Computed values

At the transition-state theory on rev-vdW-DF2//r²SCAN+rVV10 level, the reaction [I]* + HfCl4 → Cl* + [I]HfCl3 at a full inhibitor layer of iodoethane (bound by EtI → C2H4* + I* + ½ H2; 2.7 per nm²) on clean W(110) surface (at a gas pressure of 10 Pa, in a 1.48 nm² simulation cell) (remark: not checked against measurements; no saddle was found; the products lie above the transition state; with estimated vibrations) shows a log10 of the net rate per site in s⁻¹, ignoring competing reactions (150 °C) of -5.4, a log10 of the net rate per site in s⁻¹, ignoring competing reactions (250 °C) of -3.5 and a log10 of the net rate per site in s⁻¹, ignoring competing reactions (350 °C) of -2.2.
According to transition-state theory on HSE06-D3(BJ)//r²SCAN+rVV10, the reaction O-H* + MoO2Br2 → O-MoO2Br* + HBr at a full inhibitor layer of bis(dimethylamino)dimethylsilane (bound by SiMe2(NMe2)2 + H* → SiC4H12N* + C2H7N; 2.1 per nm²) on a-SiO2 (4.1 OH/nm²) (at a gas pressure of 10 Pa, in a 1.45 nm² simulation cell) (remark: not checked against measurements; an unconfirmed saddle; one patch of a glass that a learned potential made; the slab has a lower form; with estimated vibrations) has a log10 of the net rate per site in s⁻¹, ignoring competing reactions (250 °C) of -1.0, a log10 of the net rate per site in s⁻¹, ignoring competing reactions (400 °C) of -1.1 and a log10 of the net rate per site in s⁻¹, ignoring competing reactions (550 °C) of -1.0.
At the transition-state theory on rev-vdW-DF2//r²SCAN+rVV10 level, the reaction N-H* + Hf(NMe2)4 → N-Hf(NMe2)3* + HNMe2 (Hf(NMe2)4 = tetrakis(dimethylamido)hafnium) at a full inhibitor layer of 1,2,4-triazole (bound by triazole + NH2* → C2H2N3* + NH3; 3.4 per nm²) on a-Si3N4 with an areal density of 4.3 per nm² for NH2 and 4.3 per nm² for NH (at a gas pressure of 10 Pa, in a 1.16 nm² simulation cell) (remark: not checked against measurements; its edge-sharing tetrahedra may be unusually reactive; no saddle was found; one patch of a glass that a learned potential made; the products lie above the transition state; the slab has a lower form; with estimated vibrations) shows a log10 of the net rate per site in s⁻¹, ignoring competing reactions (150 °C) of -13.1, a log10 of the net rate per site in s⁻¹, ignoring competing reactions (250 °C) of -11.8 and a log10 of the net rate per site in s⁻¹, ignoring competing reactions (350 °C) of -10.9.
At the transition-state theory on rev-vdW-DF2//r²SCAN+rVV10 level, the reaction MoCl5 → MoCl5* (between the inhibitors) at a full inhibitor layer of acetylacetone (enol) (bound by Hacac → C5H7O2* + ½ H2; 2.5 per nm²) on clean Ru(0001) surface (at a gas pressure of 10 Pa, in a 1.57 nm² simulation cell) (remark: not checked against measurements; from a constrained structure, not a true saddle; its electronic state is in doubt; the adsorbed precursor is ionized, so this holds only at about one per cell; the inhibitors move aside, over an unknown barrier; the top may be a constrained point on the way into the layer; with estimated vibrations) shows a log10 of the net rate per site in s⁻¹, ignoring competing reactions (250 °C) of 4.1, a log10 of the net rate per site in s⁻¹, ignoring competing reactions (400 °C) of 3.9 and a log10 of the net rate per site in s⁻¹, ignoring competing reactions (550 °C) of 3.3.
According to transition-state theory on HSE06-D3(BJ)//r²SCAN+rVV10, the reaction O-H* + Ti(NMe2)4 → O-Ti(NMe2)3* + HNMe2 (Ti(NMe2)4 = tetrakis(dimethylamido)titanium) on Cu2O(100) with 5.6×10¹⁴ cm⁻² bridging OH (copper native oxide model) (at a gas pressure of 10 Pa, in a 1.43 nm² simulation cell) (remark: r2SCAN+rVV10 missed its lab check on sticking probabilities) has a log10 of the net rate per site in s⁻¹, ignoring competing reactions (150 °C) of 4.2, a log10 of the net rate per site in s⁻¹, ignoring competing reactions (250 °C) of 4.1, a log10 of the net rate per site in s⁻¹, ignoring competing reactions (350 °C) of 3.5 and a log10 of the net rate per site in s⁻¹, ignoring competing reactions (450 °C) of 2.5.
According to transition-state theory on optB88-vdW//r²SCAN+rVV10, the reaction [C2H3O2]* + Ru(EtCp)2 → EtCp* + [C2H3O2]Ru(EtCp)* (Ru(EtCp)2 = bis(ethylcyclopentadienyl)ruthenium) at a full inhibitor layer of acetic acid (bound by AcOH + OH* → C2H3O2* + H2O; 5.7 per nm²), less one molecule per cell, on wurtzite CoO(0001) with 5.7 bridging OH per nm² (a model of native cobalt oxide) (at a gas pressure of 10 Pa, in a 1.40 nm² simulation cell) (remark: not checked against measurements; from a constrained structure, not a true saddle; the final products' energy is unknown; this method nearly closes the oxide's gap; with estimated vibrations) has a log10 of the net rate per site in s⁻¹, ignoring competing reactions (150 °C) of -45.4, a log10 of the net rate per site in s⁻¹, ignoring competing reactions (250 °C) of -37.0 and a log10 of the net rate per site in s⁻¹, ignoring competing reactions (350 °C) of -31.3.
At the transition-state theory on rev-vdW-DF2//r²SCAN+rVV10 level, the reaction O-H* + Hf(NEtMe)4 → O-Hf(NEtMe)3* + HNEtMe (Hf(NEtMe)4 = tetrakis(ethylmethylamido)hafnium) at a full inhibitor layer of (dimethylamino)trimethylsilane (bound by SiMe3(NMe2) + H* → SiC3H9* + C2H7N; 2.5 per nm²), less one molecule per cell, on a-HfO2 (6.7 OH/nm²) (at a gas pressure of 10 Pa, in a 1.19 nm² simulation cell) (remark: not checked against measurements; crowded by its periodic images; one patch of a glass that a learned potential made; the top may be a constrained point on the way into the layer; with estimated vibrations) shows a log10 of the net rate per site in s⁻¹, ignoring competing reactions (150 °C) of -7.7, a log10 of the net rate per site in s⁻¹, ignoring competing reactions (250 °C) of -7.9 and a log10 of the net rate per site in s⁻¹, ignoring competing reactions (350 °C) of -8.0.
At the transition-state theory on HSE06-D3(BJ)//r²SCAN+rVV10 level, the reaction AlMe3 → AlMe2* + Me* (AlMe3 = trimethylaluminium) at a full inhibitor layer of bis(dimethylamino)dimethylsilane (bound by SiMe2(NMe2)2 + H* → SiC4H12N* + C2H7N; 1.8 per nm²) on a-Al2O3 (7.2 OH/nm²) (at a gas pressure of 10 Pa, in a 1.11 nm² simulation cell) (remark: not checked against measurements; from a constrained structure, not a true saddle; one patch of a glass that a learned potential made; the product can fall back, so it assumes a further step that takes 1 s; the slab has a lower form; the true top may be higher; with estimated vibrations) shows a log10 of the net rate per site in s⁻¹, ignoring competing reactions (150 °C) of -11.9, a log10 of the net rate per site in s⁻¹, ignoring competing reactions (250 °C) of -9.7 and a log10 of the net rate per site in s⁻¹, ignoring competing reactions (350 °C) of -10.1.
At the transition-state theory on optB88-vdW//r²SCAN+rVV10 level, the reaction [C5H13O2Si]* + Ru(tmm)(CO)3 → [C5H13O2Si]Ru(tmm)(CO)2* + CO (Ru(tmm)(CO)3 = tricarbonyl(trimethylenemethane)ruthenium) at a full inhibitor layer of trimethoxy(propyl)silane (bound by Si(nPr)(OMe)3 + H* → SiC5H13O2* + CH4O; 2.0 per nm²) on a-TiO2 (4.1 OH/nm²) (at a gas pressure of 10 Pa, in a 1.46 nm² simulation cell) (remark: not checked against measurements; an unconfirmed saddle; one patch of a glass that a learned potential made; with estimated vibrations) shows a log10 of the net rate per site in s⁻¹, ignoring competing reactions (150 °C) of -10.3, a log10 of the net rate per site in s⁻¹, ignoring competing reactions (250 °C) of -8.5 and a log10 of the net rate per site in s⁻¹, ignoring competing reactions (350 °C) of -7.3.
According to transition-state theory on HSE06-D3(BJ)//r²SCAN+rVV10, the reaction [C5H7O2]* + MoCl5 → Cl* + [C5H7O2]MoCl4* at a full inhibitor layer of acetylacetone (enol) (bound by Hacac + OH* → C5H7O2* + H2O; 3.1 per nm²), less one molecule per cell, on amorphous Ta2O5 with 4.7 OH per nm² (1.27 nm² cell, gas at 10 Pa) (remark: not checked against measurements; in the adsorbed product the ligand only bridges to the surface; one patch of a glass that a learned potential made; the product can fall back, so it assumes a further step that takes 1 s; the slab has a lower form; with estimated vibrations) has a log10 of the net rate per site in s⁻¹, ignoring competing reactions (250 °C) of -5.9, a log10 of the net rate per site in s⁻¹, ignoring competing reactions (400 °C) of -6.2 and a log10 of the net rate per site in s⁻¹, ignoring competing reactions (550 °C) of -7.5.
According to transition-state theory on r²SCAN+rVV10, the reaction Hf(NMe2)4 → C8H23HfN4* + H* (by C-H scission; Hf(NMe2)4 = tetrakis(dimethylamido)hafnium) at a full inhibitor layer of (dimethylamino)trimethylsilane (bound by SiMe3(NMe2) + H* → SiC3H9* + C2H7N; 2.5 per nm²) on Ru(0001) surface covered by disordered RuO2 with 3.8 OH/nm² (Ru native-oxide model) (at a gas pressure of 10 Pa, in a 1.57 nm² simulation cell) (remark: not checked against measurements; one patch of a glass that a learned potential made; the product can fall back, so it assumes a further step that takes 1 s; with estimated vibrations) has a log10 of the net rate per site in s⁻¹, ignoring competing reactions (150 °C) of -17.1, a log10 of the net rate per site in s⁻¹, ignoring competing reactions (250 °C) of -17.4 and a log10 of the net rate per site in s⁻¹, ignoring competing reactions (350 °C) of -17.5.
At the transition-state theory on optB88-vdW//r²SCAN+rVV10 level, the reaction [CH3S]* + HfCl4 → Cl* + [CH3S]HfCl3 at a full inhibitor layer of methanethiol (bound by MeSH → CH3S* + ½ H2; 6.1 per nm²) on clean Cu(111) surface (at a gas pressure of 10 Pa, in a 1.48 nm² simulation cell) (remark: not checked against measurements; from a constrained structure, not a true saddle; the separated products may be too high; with estimated vibrations) shows a log10 of the net rate per site in s⁻¹, ignoring competing reactions (150 °C) of -4.1, a log10 of the net rate per site in s⁻¹, ignoring competing reactions (250 °C) of -2.3 and a log10 of the net rate per site in s⁻¹, ignoring competing reactions (350 °C) of -1.1.